Calculated properties

In-Zn-O in the amorphous phase (In:Zn at. ratio 1:1), O atom (bonded to 3 In and 1 Zn at 1.99 to 2.22 Å), defect-free, melt-quenched sample 7 by HSE06 on r2SCAN geometries (remark: such values missed their lab check; a learned potential made the glass) → oxygen-17 quadrupolar coupling C_Q -2.27 MHz
amorphous In-Ga-Zn-O (In:Ga:Zn = 1:1:2), O atom (bonded to 1 In and 2 Zn; 3.04 Å from the defect) at an O vacancy holding two H (charge 0; as two H on metals; the missing O was bonded to 1 In, 1 Ga and 2 Zn; nearest metals In at 2.1 Å, Zn at 2.1 Å, Zn at 2.1 Å, Ga at 2.5 Å and Zn at 3.4 Å) by DFT (r2SCAN) (remark: such values missed their lab check; a learned potential made the glass) → oxygen-17 quadrupolar coupling C_Q 4.16 MHz, η (EFG) 0.54
amorphous In-Ga-Zn-O (In:Ga:Zn = 3:2:1), O atom (bonded to 3 In and 1 Ga at 1.94 to 2.50 Å), defect-free, melt-quenched sample 5 by DFT (r2SCAN) (remark: such values missed their lab check; a learned potential made the glass) → oxygen-17 quadrupolar coupling C_Q 3.94 MHz, η (EFG) 0.36
amorphous Ga-Zn oxide (Ga:Zn = 2:1), O atom (bonded to 2 Ga and 1 Zn at 1.83 to 1.91 Å), defect-free, quenched sample 6 by DFT (r2SCAN) (remark: such values missed their lab check; a learned potential made the glass) → oxygen-17 quadrupolar coupling C_Q 5.44 MHz, η (EFG) 0.10
amorphous In-Ga-Zn-O (In:Ga:Zn = 3:1:2), O atom (bonded to 3 In and 1 Zn; 3.22 Å from the defect) at an O vacancy with one H 2.1 Å away (charge -1; as H on metal; the missing O was bonded to 3 In; the metals nearest to the vacant site are In at 1.8 Å, In at 2.1 Å, In at 2.5 Å, In at 3.7 Å and In at 3.7 Å) by DFT (r2SCAN) (remark: such values missed their lab check; a learned potential made the glass; the structure isn't a minimum in HSE06; it may ionize in a larger cell; metals trap two of the electrons, and in HSE06 such forms are almost never as stable as charge +1) → oxygen-17 quadrupolar coupling C_Q 1.91 MHz, η (EFG) 0.84
amorphous In-Ga-Zn-O (In:Ga:Zn = 3:1:1), O atom (bonded to 4 In; 3.14 Å from the defect) at interstitial H (charge -1; as a hydroxyl; nearest metals In at 2.6 Å, Zn at 2.8 Å, In at 2.8 Å, In at 2.9 Å and In at 3.0 Å) by LAK on r2SCAN geometries (remark: such values missed their lab check; a learned potential made the glass; it may ionize in a larger cell; metals trap two of the electrons, and in HSE06 such forms are almost never as stable as charge +1; includes a lasting rearrangement of the glass) → oxygen-17 quadrupolar coupling C_Q 2.13 MHz
amorphous In-Ga-Zn-O (In:Ga:Zn = 1:3:2), O atom (bonded to 2 Ga; 3.26 Å from the defect) at an O vacancy (charge +2; the missing O was bonded to 2 In and 1 Ga; nearest metals In at 2.2 Å, Ga at 2.8 Å, In at 3.0 Å, Zn at 3.2 Å and Ga at 3.3 Å) by LAK on r2SCAN geometries (remark: such values missed their lab check; a learned potential made the glass) → oxygen-17 quadrupolar coupling C_Q -4.89 MHz
amorphous Ga-Zn oxide (Ga:Zn = 5:1), O atom (bonded to 2 Ga and 1 Zn; 2.76 Å from the defect) at interstitial H (charge -1; as H on metal; nearest metals Zn at 1.6 Å, Ga at 1.8 Å, Ga at 2.7 Å, Ga at 2.8 Å and Ga at 2.8 Å) by DFT (r2SCAN) (remark: such values missed their lab check; a learned potential made the glass; usually not the lowest form at this charge) → oxygen-17 quadrupolar coupling C_Q 4.18 MHz, η (EFG) 0.63
amorphous In-Zn oxide (In:Zn = 2:1), O atom (bonded to 2 In and 1 Zn; 3.24 Å from the defect) at two interstitial H from a split H2 (charge 0; as one H on metal and a hydroxyl; the metals nearest to either H are Zn at 1.8 Å, In at 2.0 Å, Zn at 2.5 Å, In at 2.6 Å and In at 2.6 Å) by LAK on r2SCAN geometries (remark: such values missed their lab check; a learned potential made the glass) → oxygen-17 quadrupolar coupling C_Q 4.43 MHz
amorphous In-Ga-Zn-O (In:Ga:Zn = 1:4:1), O atom (bonded to 3 Ga; 3.46 Å from the defect) at an O vacancy holding one H (charge +1; as H on metal; the missing O was bonded to 2 Ga and 1 Zn; nearest metals Ga at 1.7 Å, Ga at 2.2 Å, Zn at 2.7 Å, Ga at 2.9 Å and Ga at 3.5 Å) by LAK on r2SCAN geometries (remark: such values missed their lab check; a learned potential made the glass) → oxygen-17 quadrupolar coupling C_Q 5.66 MHz
amorphous Ga-Zn oxide (Ga:Zn = 1:5), O atom (bonded to 1 Ga and 2 Zn; 1.73 Å from the defect) at interstitial H (charge -1; as a hydroxyl; nearest metals Zn at 2.3 Å, Zn at 2.3 Å, Ga at 2.4 Å, Zn at 2.4 Å and Zn at 2.6 Å) by LAK on r2SCAN geometries (remark: such values missed their lab check; a learned potential made the glass; it may ionize in a larger cell; metals trap two of the electrons, and in HSE06 such forms are almost never as stable as charge +1) → oxygen-17 quadrupolar coupling C_Q 3.90 MHz
amorphous In-Ga-Zn-O (In:Ga:Zn = 2:1:3), O atom (bonded to 4 Zn; 3.69 Å from the defect) at interstitial H (charge +1; as a hydroxyl; nearest metals Zn at 2.3 Å, Zn at 2.5 Å, Zn at 2.5 Å, Zn at 2.6 Å and Ga at 2.8 Å) by LAK on r2SCAN geometries (remark: such values missed their lab check; a learned potential made the glass) → oxygen-17 quadrupolar coupling C_Q -1.48 MHz